Simulation summary

An O atom (bonded to 3 Ga; 3.68 Å from the defect) at an O vacancy (charge +2; the missing O was bonded to 3 Ga; nearest metals Ga at 2.6 Å, Ga at 2.7 Å, Ga at 2.8 Å, Ga at 3.0 Å and Ga at 3.4 Å) in amorphous Ga-Zn oxide (Ga:Zn = 5:1) was studied in HSE06 on r2SCAN geometries (remark: such values missed their lab check; a learned potential made the glass), where its C_Q(¹⁷O) equals -4.83 MHz.

Within harmonic transition-state theory on RPBE//rev-vdW-DF2, the reaction MoBr4* → MoBr3* + Br* on Mo(110) precovered with 7.1 CH3 per nm² (1.12 nm² cell) (remark: may be too fast, as any rise to the separated fragments isn't counted; the reactant is unbound in this method, so this means little) is found to have a log10(k$_f$/s⁻¹) at 200 °C of 9.2, a log10(k$_f$/s⁻¹) at 300 °C of 9.9 and a log10(k$_f$/s⁻¹) at 400 °C of 10.4.